First-principles data

Compound; Space group; System; Method; Remark; Result
tungsten molybdenum silicide (W3MoSi8); C2/m; neutral missing tungsten atom (site 1 of 2), 36 atoms/cell; DFT-PBE; -; density of states within about 0.4 eV of the Fermi level 0.117 states/eV per atom
zirconium titanium palladium silicide (Zr2TiPdSi4); Pm; gallium dopant on a silicon site (site 2 of 4), dopant: Ga, 25%; DFT-r2SCAN; -; density of states within about 0.4 eV of the Fermi level 0.522 states/eV per atom
LaFeSi; P4/nmm; Zn substituting for Fe, 1 in 8; DFT-PBEsol; -; density of states within about 0.4 eV of the Fermi level 0.781 states/eV per atom
WNbSe3Te; P3m1; bismuth dopant on a tellurium site, dopant: Bi, 25%; DFT-r2SCAN; -; density of states within about 0.4 eV of the Fermi level 0.341 states/eV per atom
intermetallic MgCu2; Fd-3m; neutral missing copper atom, 24 atoms/cell; DFT-r2SCAN; -; density of states within about 0.4 eV of the Fermi level 0.346 states/eV per atom
WNb5Ta2C2N6; I4mm; -; revTPSS; -; density of states within about 0.4 eV of the Fermi level 0.414 states/eV per atom
barium molybdenum oxide (BaMoO3); Cmmm; scandium dopant on a molybdenum site, 25% Sc-doped, at a (110) biaxial strain of +2% (ordered structure's axes); DFT-PBEsol; -; density of states within about 0.4 eV of the Fermi level 0.277 states/eV per atom
Zr3HfCN3; P3m1; fluorine dopant on a carbon site, on 1 of 4 sublattice sites; DFT-PBEsol; -; density of states within about 0.4 eV of the Fermi level 0.265 states/eV per atom
CsCl-type AlIr; -; neutral missing aluminum atom, 32 atoms/cell; DFT-PBEsol; doubtful; density of states within about 0.4 eV of the Fermi level 0.135 states/eV per atom
intermetallic W6Re; C2/m; vanadium dopant on a tungsten site (next to 2 Re and 6 W), dopant: V, 4.17%; DFT-r2SCAN; -; density of states within about 0.4 eV of the Fermi level 0.554 states/eV per atom
NaLiGa8; C2/m; neutral Li interstitial, 30-atom cell; r2SCAN+D4; -; density of states within about 0.4 eV of the Fermi level 0.176 states/eV per atom
HfTiN2; P4/mmm; As substituting for N (next to 4 Hf and 2 Ti), 5% As; BLYP; -; density of states within about 0.4 eV of the Fermi level 0.426 states/eV per atom
Ga2NAs; R3m; -; DFT-PBE; -; density of states within about 0.4 eV of the Fermi level 0.148 states/eV per atom
hafnium niobium carbide (Hf5Nb3C8); P4/mmm; -; DFT-PBE; -; density of states within about 0.4 eV of the Fermi level 0.245 states/eV per atom
titanium aluminum silicide (TiAlSi); Pm; -; DFT-PBE; -; density of states within about 0.4 eV of the Fermi level 0.486 states/eV per atom
Rb2SbCl6; Fm-3m; neutral missing chlorine atom, 36 atoms/cell; DFT (LDA); -; density of states within about 0.4 eV of the Fermi level 0.203 states/eV per atom
nickeline (NiAs); P6_3/mmc; (11-20) surface, 3.6 Å slab; DFT-PBEsol; -; density of states within about 0.4 eV of the Fermi level 0.511 states/eV per atom
PdSbTe; P2_13; -; DFT-r2SCAN; -; density of states within about 0.4 eV of the Fermi level 0.429 states/eV per atom
TiWSe2Te2; P-6m2; phosphorus dopant on a selenium site, dopant: P, 25%; DFT-PBE; -; density of states within about 0.4 eV of the Fermi level 0.662 states/eV per atom
Ti2AlGaO6; R3; -; RPBE; -; "density of states within about 0.4 eV of the Fermi level 0.504 states/eV per atom; spin polarisation near the Fermi level 97.84 %; largest spin moment on one atom 0.884 μB"
WTiO4; P-421m; -; DFT-PBEsol; -; density of states within about 0.4 eV of the Fermi level 0.499 states/eV per atom
intermetallic Pd12InPb3; Im-3m; -; DFT-r2SCAN; doubtful; density of states within about 0.4 eV of the Fermi level 0.379 states/eV per atom
InHf2C MAX phase; P6_3/mmc; -; DFT-PBE; -; density of states within about 0.4 eV of the Fermi level 0.275 states/eV per atom
Pb3C2Ge; P3m1; -; DFT (LDA); -; density of states within about 0.4 eV of the Fermi level 0.248 states/eV per atom
lithium silver tin germanide (Li2Ag4SnGe); R-3m; -; DFT-PBEsol; -; density of states within about 0.4 eV of the Fermi level 0.250 states/eV per atom
rock-salt AlAs; Fm-3m; -; DFT (LDA); -; density of states within about 0.4 eV of the Fermi level 0.360 states/eV per atom
hafnium niobium selenide (HfNbSe4); -; free-standing 2D crystal; DFT-PBEsol; -; density of states within about 0.4 eV of the Fermi level 0.434 states/eV per atom
tantalum niobium nitride (TaNb3N4); Pmm2; neutral missing niobium atom (site 2 of 3), 32 atoms/cell; DFT (LDA); -; density of states within about 0.4 eV of the Fermi level 0.246 states/eV per atom
Sc4Ir7Si6; Im-3m; Zr substituting for Sc, 1 in 8; DFT-r2SCAN; -; density of states within about 0.4 eV of the Fermi level 0.394 states/eV per atom
Ni2Co2SiGe; Pm; neutral cobalt-on-germanium antisite defect (next to 6 Co and 4 Ni), 24 atoms/cell; DFT-r2SCAN; -; "density of states within about 0.4 eV of the Fermi level 0.584 states/eV per atom; spin polarisation near the Fermi level -39.64 %; net spin moment of the cell 12.99 μB; largest spin moment on one atom 2.183 μB"
Hf4Se3Te5; P3m1; -; DFT (LDA); -; density of states within about 0.4 eV of the Fermi level 0.243 states/eV per atom
zirconium copper silicide (ZrCuSi2); P4/nmm; tantalum dopant on a zirconium site, dopant: Ta, 25%; DFT-PBEsol; -; density of states within about 0.4 eV of the Fermi level 0.259 states/eV per atom